Computed values

Calculations on diffusion of interstitial O in NTa2 [P-31m, trigonal] (highest saddle point for diffusion in the (001) plane, O coordinated by 4 Ta) with r2SCAN yield an energy ħω of the lower of the two O modes transverse to the diffusion path (frozen lattice) of 31 meV and a vibrational quantum of O for the higher of two modes orthogonal to the reaction coordinate (rigid host) of 91 meV. Calculations on diffusion of interstitial O in AlTi [P4/mmm, tetragonal] (rate-limiting transition state for 3D diffusion, O with 2 Al and 2 Ti neighbors) with r2SCAN (remark: run without spin, though r2SCAN would give the crystal moments) yield an energy ħω of the lower of the two O modes transverse to the diffusion path (frozen lattice) of 50 meV and a vibrational quantum of O for the higher of two modes orthogonal to the reaction coordinate (rigid host) of 84 meV. Calculations on interstitial O in ScAl [Pm-3m] (most stable site, O next to 2 Al and 4 Sc) with r2SCAN yield a lowest of the three local vibrational mode energies of O (host atoms fixed) of 42 meV, an O LVM energy (middle of 3 modes, fixed host) of 42 meV and a highest vibrational mode energy ħω of O (host atoms fixed) of 64 meV. With r2SCAN, we obtain for one O atom captured by the Si monovacancy in IrSi [Pnma, orthorhombic] (O adjacent to 2 Si and 1 Ir) a lowest of the three local vibrational mode energies of O (host atoms fixed) of 45 meV, an O LVM energy (middle of 3 modes, fixed host) of 46 meV and a highest vibrational mode energy ħω of O (host atoms fixed) of 53 meV. With r2SCAN, we obtain for one O atom captured by the Al monovacancy in Al3Ni2 [P-3m1, trigonal] (lowest in energy of the symmetry-distinct Al sites, O–Al coordination number 3, one Ni atom shifted from Ni site to Al site) a lowest of the three local vibrational mode energies of O (host atoms fixed) of 30 meV, an O LVM energy (middle of 3 modes, fixed host) of 56 meV and a highest vibrational mode energy ħω of O (host atoms fixed) of 69 meV. Calculations on diffusion of interstitial O in AlNi [Pm-3m, cubic] (rate-limiting transition state for 3D diffusion, O with 3 Al and 2 Ni neighbors) with r2SCAN yield an energy ħω of the lower of the two O modes transverse to the diffusion path (frozen lattice) of 56 meV and a vibrational quantum of O for the higher of two modes orthogonal to the reaction coordinate (rigid host) of 74 meV. With r2SCAN, we obtain for diffusion of interstitial O in Al3Sc [Pm-3m, cubic] (rate-limiting transition state for 3D diffusion, O with 3 Al and 2 Sc neighbors) an energy ħω of the lower of the two O modes transverse to the diffusion path (frozen lattice) of 53 meV and a vibrational quantum of O for the higher of two modes orthogonal to the reaction coordinate (rigid host) of 55 meV. Calculations on one O atom captured by the Al monovacancy in AlNi3 [Pm-3m, cubic] (O adjacent to 4 Ni and 1 Al) with r2SCAN (remark: run without spin, though r2SCAN would give the crystal moments) yield a lowest of the three local vibrational mode energies of O (host atoms fixed) of 41 meV, an O LVM energy (middle of 3 modes, fixed host) of 67 meV and a highest vibrational mode energy ħω of O (host atoms fixed) of 67 meV. Calculations on O trapped at a vacancy of Ti in TiSi2 [Cmcm] (O next to 3 Si) with r2SCAN yield a lowest of the three local vibrational mode energies of O (host atoms fixed) of 44 meV, an O LVM energy (middle of 3 modes, fixed host) of 59 meV and a highest vibrational mode energy ħω of O (host atoms fixed) of 67 meV. Calculations on O migration by the interstitial mechanism in RhSi [Pnma] (at the highest saddle for diffusion in three dimensions, O next to 2 Si and 2 Rh) with r2SCAN yield an energy ħω of the lower of the two O modes transverse to the diffusion path (frozen lattice) of 38 meV and a vibrational quantum of O for the higher of two modes orthogonal to the reaction coordinate (rigid host) of 76 meV. With RPBE, we obtain for the O–vacancy complex in Co [P6_3/mmc, hexagonal] (ferromagnetic state, O–Co coordination number 5) a lowest of the three local vibrational mode energies of O (host atoms fixed) of 30 meV, an O LVM energy (middle of 3 modes, fixed host) of 57 meV and a highest vibrational mode energy ħω of O (host atoms fixed) of 58 meV. Calculations on one O atom captured by the Al monovacancy in AlN2Ti [I4_1/amd, tetragonal] (oxygen adjacent to 2 Al, 3 Ti and 1 N, with the host's nitrogen pushed off its lattice positions) with r2SCAN yield a lowest of the three local vibrational mode energies of O (host atoms fixed) of 54 meV, an O LVM energy (middle of 3 modes, fixed host) of 55 meV and a highest vibrational mode energy ħω of O (host atoms fixed) of 74 meV. Calculations on the O interstitial in AlMo3 [Pm-3n, cubic] (alternative low-energy configuration, O coordinated to 1 Al and 2 Mo, 1.41 Å from the closest Al site of the defect-free lattice) with r2SCAN yield a lowest of the three local vibrational mode energies of O (host atoms fixed) of 25 meV, an O LVM energy (middle of 3 modes, fixed host) of 77 meV and a highest vibrational mode energy ħω of O (host atoms fixed) of 84 meV. With r2SCAN, we obtain for one O atom captured by the Si monovacancy in Ni3Si [Pm-3m, cubic] (O adjacent to 4 Ni) a lowest of the three local vibrational mode energies of O (host atoms fixed) of 41 meV, an O LVM energy (middle of 3 modes, fixed host) of 46 meV and a highest vibrational mode energy ħω of O (host atoms fixed) of 46 meV. Calculations on O trapped at a vacancy in Nb [Im-3m] (O next to 5 Nb) with r2SCAN yield a lowest of the three local vibrational mode energies of O (host atoms fixed) of 51 meV, an O LVM energy (middle of 3 modes, fixed host) of 51 meV and a highest vibrational mode energy ħω of O (host atoms fixed) of 52 meV. With r2SCAN, we obtain for O migration by the interstitial mechanism in CuAl2 [I4/mcm] (at the highest saddle for diffusion along [001], O next to 3 Al) an energy ħω of the lower of the two O modes transverse to the diffusion path (frozen lattice) of 43 meV and a vibrational quantum of O for the higher of two modes orthogonal to the reaction coordinate (rigid host) of 89 meV. Calculations on one O atom captured by the Al monovacancy in Al3Nb [I4/mmm, tetragonal] (energetically most favorable Al site, O adjacent to 4 Al and 1 Nb) with r2SCAN yield a lowest of the three local vibrational mode energies of O (host atoms fixed) of 45 meV, an O LVM energy (middle of 3 modes, fixed host) of 53 meV and a highest vibrational mode energy ħω of O (host atoms fixed) of 56 meV. With r2SCAN, we obtain for the O interstitial in Ir [Fm-3m, cubic] (most favorable position, O 4-fold coordinated by Ir) a lowest of the three local vibrational mode energies of O (host atoms fixed) of 84 meV, an O LVM energy (middle of 3 modes, fixed host) of 84 meV and a highest vibrational mode energy ħω of O (host atoms fixed) of 84 meV. Calculations on the O interstitial in W [Im-3m, cubic] (most favorable position, O 4-fold coordinated by W) with r2SCAN yield a lowest of the three local vibrational mode energies of O (host atoms fixed) of 53 meV, an O LVM energy (middle of 3 modes, fixed host) of 84 meV and a highest vibrational mode energy ħω of O (host atoms fixed) of 97 meV. Calculations on O migration by the interstitial mechanism in Hf [P63/mmc] (at the highest saddle for diffusion in three dimensions, O next to 3 Hf) with r2SCAN yield an energy ħω of the lower of the two O modes transverse to the diffusion path (frozen lattice) of 66 meV and a vibrational quantum of O for the higher of two modes orthogonal to the reaction coordinate (rigid host) of 73 meV. With r2SCAN, we obtain for diffusion of interstitial O in Pd [Fm-3m, cubic] (at the top of the highest barrier on the 3D diffusion pathway, 3 Pd neighboring O) (remark: run without spin, though r2SCAN would give the crystal moments) an energy ħω of the lower of the two O modes transverse to the diffusion path (frozen lattice) of 65 meV and a vibrational quantum of O for the higher of two modes orthogonal to the reaction coordinate (rigid host) of 65 meV. With r2SCAN, we obtain for one O atom captured by the Al monovacancy in Al3Ru2 [I4/mmm, tetragonal] (the lowest of the inequivalent Al sites, O next to 4 Al and 1 Ru, one Ru atom moved from its own site to a site of Al) a lowest of the three local vibrational mode energies of O (host atoms fixed) of 44 meV, an O LVM energy (middle of 3 modes, fixed host) of 48 meV and a highest vibrational mode energy ħω of O (host atoms fixed) of 65 meV. With r2SCAN, we obtain for one O atom captured by the N monovacancy in NTa [P-6m2, hexagonal] (O adjacent to 6 Ta and 8 N) a lowest of the three local vibrational mode energies of O (host atoms fixed) of 56 meV, an O LVM energy (middle of 3 modes, fixed host) of 58 meV and a highest vibrational mode energy ħω of O (host atoms fixed) of 58 meV.